formula  symmetry  system  functional  surface energy [J/m2]
(0 1 0)-oriented platinum digermanide surface  Pnnm  film thickness 6.2 Å  DFT-PBEsol  1.23